First-principles data

| Compound | Symmetry | Functional | Remark | Mixing energy relative to Tl$_{3}$AsSe$_{3}$ and Tl$_{3}$AsS$_{3}$ in the R3m structure [meV/atom] |
|---|---|---|---|---|
| Tl3AsSeS2 | Cm | PW91 | doubtful: it includes the strain energy of another functional's geometry | 0.627 |